compound & symmetry & case & method & remark & computed E$_{g}$ [eV] \\
\hline
Ba$_{3}$MoO$_{6}$ & No. 12 & shear strain of +2.25% between the [100] and [010] directions & r2SCAN+rVV10 & - & 2.39 \\
Mn$_{2}$GaS$_{4}$ & No. 227 & - & DFT (PBEsol) & not the ground state & 0.00 \\